Computed values

Compound; Space group; System; lab value; Method; Remark; Result
antifluorite PtK2Cl6; -; -; -; HSE06@PBE; -; calculated smallest direct gap 3.176 eV
HfZrO4; C2/m; (100) surface, 5.9 Å film; -; PBE; doubtful: the cells may differ in a second way, such as a distortion that only some of them made, so their differences needn't come from the stated change; ionization potential 6.67 eV
trigonal In2SeS; P3m1, trigonal; -; -; HSE06@PBE; -; calculated smallest direct gap 1.156 eV
TaNbC2; R-3m; -; -; PET-OMat-S (machine-learned potential); -; formation energy -0.58 eV per atom
(010) monoclinic Cu3In2ScO6 surface; C2/m, monoclinic; 9.8 Å film; -; r²SCAN; -; calculated band gap 0.86 eV
(010) monoclinic Al3Ga2P5 surface; Cm, monoclinic; 3.9 Å film; -; HSE06@PBE; -; calculated band gap 2.93 eV
Ag2BrI; R3m; Cl substituting for Br, 1 in 7; -; PBEsol; -; "calculated widest gap near the Fermi level 0.876 eV; calculated gap between filled and empty levels 0.876 eV"
(110) B2 AlCo surface; -; 5.9 Å film; -; LDA; -; surface energy 2.58 J/m²
(100) monoclinic NbTiGe2Si2 surface; C2, monoclinic; 4.3 Å film; -; PBEsol; -; density of states within about 0.2 eV of the Fermi level 0.516 states/eV per atom
tetragonal Mg3H2Cl4; I4/mmm, tetragonal; -; -; PET-OMat-S (machine-learned potential); -; formation energy -1.29 eV per atom
(11-20) trigonal In2AsSb surface; P3m1, trigonal; 9.0 Å film; -; PBE; -; surface energy 0.30 J/m²
(110) fluorite CdF2 surface; Fm-3m, cubic; 9.5 Å film; CdF2 (Fm-3m): ionisation energy = 11.7 eV (photoemission threshold, UPS); PBE0@PBE; -; ionization potential 9.40 eV
In; -; (001) film, about 13 Å thick, with Zn for the outermost In; -; PBEsol; -; "mean distance to the nearest neighbour 2.881 Å; height between the outermost atoms 8.858 Å; distance from a replaced site to the nearest atom of the rest of the film 2.860 Å"
trigonal SnTiS4; P-3m1, trigonal; bromine incorporated on the sulfur sublattice (next to 3 Ti), under -1.2% of biaxial strain in the (0001) plane, 1 in 16; -; PET-OMat-S+D3(BJ) (machine-learned potential); -; substitution energy -0.38 eV
Cu; Fm-3m; Mn substituting for Cu, 1 in 27; -; MACE-MPA-0 (machine-learned potential); -; substitution energy 0.30 eV
monoclinic ScYSiO5; C2, monoclinic; fluorine incorporated on the oxygen sublattice (site 3 of 10), 1 in 20; -; r²SCAN; -; substitution energy 2.22 eV
hexagonal MoWS4; P-6m2, hexagonal; chlorine incorporated on the sulfur sublattice (next to 3 W), 1 in 16; -; PBE+D3(BJ); -; "lattice constant a 3.145 Å; lattice constant c 12.10 Å; mean distance from the doped site to its 3 nearest neighbours 2.509 Å; change in volume per atom -0.373 %"
(001) monoclinic NbYO4 surface; P2/c, monoclinic; 10.5 Å film; bulk NbYO4 (C2/c): band gap = 4.1 eV; PBE0@PBE; -; calculated band gap 6.26 eV
(001) orthorhombic RuTiSi surface; Pnma, orthorhombic; 3.6 Å film; -; PBE; -; surface energy 2.27 J/m²
CrSiTe3; R-3; sheet, 2 layers; -; vdW-DF-cx; -; electron affinity 4.50 eV
(110) tetragonal Sn4PbSe5 surface; I4/mmm, tetragonal; 6.0 Å film; -; r²SCAN; -; ionization potential 4.24 eV
(001) cubic SiS2 surface; Pa-3, cubic; 11.4 Å film; -; PET-OMat-S+D3(BJ) (machine-learned potential); doubtful: the cells may differ in a second way, such as a distortion that only some of them made, so their differences needn't come from the stated change; surface energy -0.76 J/m²
trigonal Zn2SeS; P3m1, trigonal; -; -; PET-MAD-S 1.6 (machine-learned potential); -; volume 21.2 Å³ per atom
(11-20) wurtzite InSb surface; -; 4.6 Å film; InSb (F-43m): ionisation energy = 4.8 eV (photoemission threshold); PBEsol; -; ionization potential 5.03 eV